* thermal ALD of HfSi on Si-terminated HfSi(210) (axes b < c < a) from Hf(CH3O)(MeCp)2(CH3), then Si2H6, doses: 10 Pa for 2 s then 100 Pa for 10 s, with 5 s purges: a mean-field microkinetic model on rev-vdW-DF2 (worse than guessing on published processes) (remark: this model missed its lab check; the model has no sink for the precursor's carbon, so any that stays limits growth; no growth of HfSi, with solid SiC favoured; that may be false, as this functional puts deposition too far uphill) net Hf growth per cycle at 200 °C 0.00 atoms/nm², net Si growth per cycle at 200 °C 0.00 atoms/nm², net Hf growth per cycle at 300 °C 0.00 atoms/nm², net Si growth per cycle at 300 °C 0.00 atoms/nm², net Hf growth per cycle at 400 °C 0.00 atoms/nm², net Si growth per cycle at 400 °C 0.00 atoms/nm²
* thermal ALD of HfN on Hf/N-terminated HfN(100) from Hf(N(CH3)2)4, then NH3, doses: 10 Pa for 2 s then 100 Pa for 10 s, with 5 s purges: a mean-field microkinetic model on optB88-vdW//rev-vdW-DF2 (worse than guessing on published processes) (remark: this model missed its lab check; the model lacks some of a nitride's states, so a lack of growth may be false; growth from the precursor alone may be false; the model has no sink for the precursor's carbon, so any that stays limits growth; saturation is unsure, as dense layers rebuild the surface; no growth of HfN, with solid C favoured; that may be false, as this functional puts deposition too far uphill) net Hf growth per cycle at 200 °C 0.023 atoms/nm², net N growth per cycle at 200 °C 0.030 atoms/nm²